Calculated properties

| crystal | symmetry | theory | mean free path of electrons at 300 K in r2SCAN, with any correction for spin-orbit coupling [nm] | phonon-limited resistivity at 300 K in r2SCAN, with any correction for spin-orbit coupling [μΩ cm] | resistivity at 300 K of a square wire 8 nm wide in r2SCAN, with any correction for spin-orbit coupling [μΩ cm] | Drude lifetime of the electrons at 300 K in r2SCAN, with any correction for spin-orbit coupling [fs] | ratio of the highest to the lowest resistivity by direction | phonon-limited resistivity at 300 K along the best direction [μΩ cm] |
|---|---|---|---|---|---|---|---|---|
| W2AlSi3 | P4mm | the Boltzmann equation for a metal (on r2SCAN's electron-phonon coupling, with PBEsol's spin-orbit correction) | 8.2 | 23.87 | 37.5 | 15.9 | 2.62 | 18.95 |
| Hf3Se2 | I4/mmm | the Boltzmann equation for a metal (on r2SCAN's electron-phonon coupling, with PBEsol's spin-orbit correction) | 9.5 | 29.40 | 39.4 | 13.5 | 14.09 | 20.29 |